Computed values

At the GGA-PBEsol level, Al8Mn4Lu (C2/m, monoclinic) shows a mean density of states in a window of roughly ±0.4 eV centred on EF of 0.666 states/eV per atom.

According to HISS, the neutral lanthanum vacancy in YLaP2 (R-3m, rhombohedral) (28-atom cell) has a mean density of states in a window of roughly ±0.4 eV centred on EF of 0.323 states/eV per atom.

At the r²SCAN level, Au (Im-3m, cubic) (remark: doubtful) shows a mean density of states in a window of roughly ±0.4 eV centred on EF of 0.296 states/eV per atom.

According to HISS, a neutral gallium self-interstitial in GaTi (P-1, triclinic) (32-atom cell) has a mean density of states in a window of roughly ±0.4 eV centred on EF of 0.480 states/eV per atom.

According to r²SCAN, a neutral selenium-on-tin antisite (next to 5 S and 1 Se) in Sn2W2S7Se (Cm, monoclinic) (36-atom cell) has a mean density of states in a window of roughly ±0.4 eV centred on EF of 0.270 states/eV per atom.

According to MS0, InSb4Te7 (P-3m1, trigonal) has a mean density of states in a window of roughly ±0.4 eV centred on EF of 0.254 states/eV per atom.

According to optPBE-vdW, CrMo3WC5 (Amm2, orthorhombic) has a mean density of states in a window of roughly ±0.4 eV centred on EF of 0.253 states/eV per atom.

At the SG4 level, ZrSeTe (Cm, monoclinic) shows a mean density of states in a window of roughly ±0.4 eV centred on EF of 0.258 states/eV per atom.